Simulation summary

Cl substituting for Si at the tetragonal WSi<sub>2</sub>(110)/N-terminated TiN(111) coincidence interface, one solute atom per 0.71 nm², matched at 4:9 surface cells, rotated by 0.2°, TiN strained by 1.2% and 0.4% / r²SCAN (remark: not checked against measurements; an idealized interface, with no sites tried inside the TiN) / surface segregation energy from a substitutional site in bulk WSi<sub>2</sub> to the TiN fracture surface (negative if favorable): -4.26 eV
As-for-Si substitution at the CSL interface of tetragonal WSi<sub>2</sub>(110) and WC-type TaN(0001) (Ta-terminated), one solute atom per 0.71 nm², matched at 4:9 surface cells, rotated by 0.2°, TaN strained by 3.1% and 2.3% / r²SCAN (remark: not checked against measurements; an idealized interface, with no sites tried inside the TaN; the host has moments that may be an artifact; the conductor would break within itself first) / surface segregation energy from a substitutional site in bulk WSi<sub>2</sub> to the TaN fracture surface (negative if favorable): -2.85 eV